Simulation summary

We ran r2SCAN on Si on Hf's site near the interface of monoclinic HfO2(001) on amorphous SiO2 (depth 1.3 Å into m-HfO2 measured from interface 1, 7 O neighbours) (remark: one site in one model; a metastable level in HSE06; involves a charge at which the stack's own anions bond to each other; the same calculation in HSE06 missed its lab check) and found that its trap level Et(+2/+1) above EV of monoclinic HfO2 is 0.36 eV.
When a free-standing (101) film of 8 cation layers cut from monoclinic (P21/c) HfO2 (with 3 H2O taken up on each face per 41 Å² cell) is calculated with r2SCAN on r2SCAN+rVV10 geometries (remark: not checked against measurements; sensitive to the arrangement of H), the size of the vacuum-level shift from one face to the other is 0.00 eV.
When the band of the antisymmetric C-H stretch of CH3 bonded to Si (6 modes per cell) at the reacting site after the step SiMe3(NMe2) → SiMe3* + NMe2* on pristine Cu(100) (1.0 nm² supercell) is calculated with r2SCAN+rVV10 (remark: such values missed their lab check in r2SCAN+rVV10; the product may have lower forms), the lowest harmonic frequency in the band is 3037 1/cm and the upper end of the band's harmonic frequency range is 3099 1/cm.
We ran RPBE ΔSCF on r2SCAN+rVV10 geometries on a W atom (bonded to 6 F) of intact adsorbed WF6 on bare W(110) surface (surface coverage 0.88 nm⁻²) (remark: not checked against measurements; at best metastable, as a reacted form is lower; less sure for a transition metal in a compound) and found that its XPS chemical shift of W 4f7/2 vs. W bonded to 6 F in WF6(g) (adsorbate-free surface work function added) is -6.53 eV.
When an O atom (bonded to 1 Ga and 2 Zn; 3.77 Å from the defect) at an O vacancy holding one H (charge +1; as H on metal; the missing O was bonded to 4 Zn; nearest metals Zn at 2.0 Å, Zn at 2.0 Å, Zn at 2.9 Å, Zn at 2.9 Å and Zn at 3.3 Å) in amorphous In-Ga-Zn oxide (In:Ga:Zn = 1:3:6) is calculated with HSE06 on r2SCAN geometries (remark: such values missed their lab check; a learned potential made the glass), the ¹⁷O quadrupole coupling C_Q (eQV_zz/h) is 5.20 MHz.
We ran r2SCAN on an O atom (bonded to 2 In and 2 Zn; 2.67 Å from the defect) at interstitial H (charge -1; as a hydroxyl; nearest metals Ga at 2.5 Å, Ga at 2.5 Å, Ga at 2.8 Å, In at 2.8 Å and In at 3.0 Å) in In-Ga-Zn oxide (amorphous, 1:2:1 metal atomic ratio) (remark: such values missed their lab check; a learned potential made the glass; it may ionize in a larger cell; metals trap two of the electrons, and in HSE06 such forms are almost never as stable as charge +1; includes a lasting rearrangement of the glass) and found that its ¹⁷O quadrupole coupling C_Q (eQV_zz/h) is 3.05 MHz and its electric-field-gradient (EFG) asymmetry η is 0.86.
When an unsupported (110) film with a thickness of 0.42 nm, made of AlOs (space group Pm-3m) (conduction along [1-10] at 300 K, 2 atomic planes thick) is calculated with RPBE on rescaled r2SCAN geometries (remark: not checked against measurements), the width-normalized ballistic conductance at ΔEF = -0.2 eV is 6.97 G₀/nm, the width-normalized ballistic conductance at ΔEF = -0.1 eV is 7.05 G₀/nm, the width-normalized ballistic conductance at ΔEF = +0.1 eV is 7.35 G₀/nm and the width-normalized ballistic conductance at ΔEF = +0.2 eV is 7.24 G₀/nm.
We ran LAK on r2SCAN geometries on an O atom (bonded to 2 In and 2 Ga; 3.96 Å from the defect) at an O vacancy holding one H (charge +1; as H on metal; the missing O was bonded to 2 In and 1 Ga; nearest metals In at 1.9 Å, In at 2.1 Å, Ga at 2.7 Å, Ga at 3.1 Å and Ga at 3.4 Å) in In-Ga-Zn oxide (amorphous, 3:2:1 metal atomic ratio) (remark: such values missed their lab check; a learned potential made the glass) and found that its ¹⁷O quadrupole coupling C_Q (eQV_zz/h) is -2.11 MHz.
When the reaction AlCl3(CH3CN)* + 3 H* (on O) → Al vacancy holding 3 H + AlCl3(CH3CN)(g) at a top Al atom (originally bonded to 3 O) on bare α-Al2O3(0001) (1.37 nm² cell) is calculated with r2SCAN+rVV10 (remark: not checked against measurements; a state may be metastable), the etch product desorption energy is 2.90 eV.
When the Al_Ga-O_i complex in IGZO (space group P2/m) (ordered cation arrangement, net magnetization 0 μB (q = +2), 1 μB (q = +1)) is calculated with r2SCAN (remark: one charge would lose its carrier to a band; from an extrapolated curve; such values missed their lab check), the E(q = +2, Req of q = +1) − E(q = +2, Req of q = +2) is 0.78 eV and the E(q = +1, Req of q = +2) − E(q = +1, Req of q = +1) is 3.70 eV.
When Cr_La in A-lanthanum oxide (charge state -2, total spin 5/2, approximate point group C1) is calculated with r2SCAN on HSE06 geometries (remark: this charge is never the stable one; the ground state is unsure), the total chromium spin population is 4.38 electrons, the total lanthanum spin population is 0.18 electrons and the total oxygen spin population is 0.44 electrons.
We ran rev-vdW-DF2 on HI on CO/Ru(0001) at a precoverage of 9.8 CO/nm² (1.02 nm² surface supercell) (remark: this method missed its lab check on clean surfaces; an adsorbed state may be short-lived) and found that its ΔE_ads relative to the clean surface (positive = weaker adsorption) is 0.15 eV.
We ran transition-state theory with Eckart tunneling on PW6B95-D3(BJ)//ωB97X-D3(BJ) on the exchange reaction SiH2ClCH3(g) + SiH4(g) → SiH3Cl(g) + SiH3CH3(g) (remark: not checked against measurements) and found that its log10 of the high-pressure-limit rate constant (cm³ molecule⁻¹ s⁻¹) at 100 °C is -50.3, its log10 of the high-pressure-limit rate constant (cm³ molecule⁻¹ s⁻¹) at 200 °C is -42.6, its log10 of the high-pressure-limit rate constant (cm³ molecule⁻¹ s⁻¹) at 300 °C is -37.5 and its log10 of the high-pressure-limit rate constant (cm³ molecule⁻¹ s⁻¹) at 400 °C is -33.9.
We ran HISS on H interstitial in amorphous In-Sn-Zn-O (In:Sn:Zn = 4:1:1) (150-atom cell, configuration 6) (remark: a learned potential made the glass; the activation energy is too high, to judge by measurements on In-Ga-Zn oxides) and found that its long-range migration barrier from the lowest-energy site, charge state +1 is 1.72 eV.
When the exchange reaction HfH(CH3O)3(g) + SiH4(g) → HfH2(CH3O)2(g) + SiH3OCH3(g) is calculated with transition-state theory with Eckart tunneling on r2SCAN-D4//ωB97X-D3(BJ) (remark: not checked against measurements), the log10 of the high-pressure-limit rate constant (cm³ molecule⁻¹ s⁻¹) at 100 °C is -22.2, the log10 of the high-pressure-limit rate constant (cm³ molecule⁻¹ s⁻¹) at 200 °C is -19.2, the log10 of the high-pressure-limit rate constant (cm³ molecule⁻¹ s⁻¹) at 300 °C is -18.0 and the log10 of the high-pressure-limit rate constant (cm³ molecule⁻¹ s⁻¹) at 400 °C is -17.2.
When N_Si at the perfect screw dislocation in silicon (space group Fd-3m) (Burgers vector 1/2⟨110⟩, line along ⟨110⟩, core structure: glide set, reconstructed with a double period, one defect per 15.4 Å of line) is calculated with HSE06 on r2SCAN geometries (remark: the same calculation in r2SCAN missed its lab check; the clean core has a lower form, which was corrected for), the defect–dislocation binding energy at EF = EV + 0.22 eV, positive for attraction is 1.41 eV and the defect–dislocation binding energy at EF = EV + 0.95 eV, positive for attraction is 1.58 eV.
When gaseous Fe(OAc)3⁺ (triplet, cation of: tris(acetato)iron) is calculated with B2GP-PLYP-D3(BJ)//ωB97X-D3(BJ) (remark: spin-contaminated), the electronic energy of the septet relative to the triplet is 0.51 eV.
When O-site C with added H close to the a-Al2O3/a-InGa3Zn2O8 interface (at a depth of 1.8 Å in amorphous InGa3Zn2O8 from interface 1) is calculated with HISS (remark: one site in one model; shallow levels aren't counted; the passivant doesn't stay bonded at the defect; includes a wider rearrangement of the stack), the thermodynamically stable charge state with EF at the valence band maximum of amorphous InGa3Zn2O8 is 7 e and the equilibrium defect charge in the n-type limit, EF = EC of amorphous InGa3Zn2O8 is -1 e.
We ran ωB97M-V/SMD//B3LYP-D4 on the rupture of the silicon–silicon bond in a SiH(OH)2-SiH3 cluster representing silicon by HF together with H3O⁺ in aqueous medium (associative route in 1 M pre-associated etchant with 3 extra explicit solvent waters, an alternative to the lowest-lying route located) (remark: this method missed its lab check) and found that its maximum Gibbs energy rise from the reactants or any minimum to a later transition state at 25 °C is 98.5 kJ mol⁻¹.
We ran HSE06 on Sb on Ga's site in β-Ga2O3 (space group C2/m) (on the Ga site with 6 O neighbours at a mean 2.00 Å, net spin 0 μB at charge +2 and 1 μB at charge +1) (remark: one charge is never the lowest (negative U); the host also self-traps holes; such values missed their lab check) and found that its emission FWHM at 0 K for hole capture in charge state +1 is 0.67 eV.
When O loss from cyclo[C(CHCHO)CHCHCHCH]* to the surface, giving cyclo[C(CHCH)CHCHCHCH]* + O*, on Rh(100) is calculated with rev-vdW-DF2, the oxygen-carbon distance in the activated complex (bond being broken) is 2.05 Å, the imaginary frequency of the transition state (magnitude, rigid slab) is 381 1/cm, the Bader charge on the adsorbate in the transition state (net) is -0.86 e and the ΔE_ZPE‡ for the forward reaction is -0.07 eV.
When the gas-phase abstraction Ru(chd)(CO)3 + Br → Ru(cyclo[CH2CHCHCHCHCH])(CO)3 + HBr (chd: 1,3-cyclohexadiene) is calculated with ωB97X-D3(BJ), the Hirshfeld charge q(Ru) in the first product is 0.27 e, the Br-H bond length in the second product (bond formed by the reaction) is 1.42 Å, the Mayer's bond order for the new bromine-hydrogen bond in the second-listed product is 0.99 and the charge on the bromine centre in the second product by Hirshfeld partitioning is -0.10 e.
When an O atom (bonded to 3 Hf at 2.10 to 2.13 Å; 4.4 Å from the defect's centre; 4.4 Å into the amorphous HfO2 from the interface) at interstitial O (charge -2; 5.8 Å into the amorphous HfO2 from the interface) in a stack of amorphous InGaZnO4 capped with amorphous HfO2 is calculated with PBEsol ΔSCF on HSE06 geometries (remark: atoms' shifts narrowly missed their lab check; one small model of the interface; includes a wider rearrangement of the stack; atoms move off their sites), the O 1s chemical shift from the average binding energy in the bulk-like region of the amorphous HfO2 in the absence of the defect is 0.11 eV, the O 1s initial-state shift with respect to the average binding energy in the interior of the amorphous HfO2 without the defect is 0.11 eV and the total minus initial-state O 1s BE shift, both measured from the mean line inside the amorphous HfO2 with the defect absent is 0.00 eV.
We ran RPBE ΔSCF on r2SCAN+rVV10 geometries on a C atom (bonded to 3 H and N; one of 4 alike) of intact adsorbed SiMe2(NMe2)2 on bare Pt(111) surface (surface coverage 0.94 nm⁻²) (remark: not checked against measurements) and found that its vacuum-referenced C 1s binding-energy shift (work function of the adsorbate-free surface added) vs. gas-phase SiMe2(NMe2)2 (C bonded to 3 H and N) is -0.06 eV.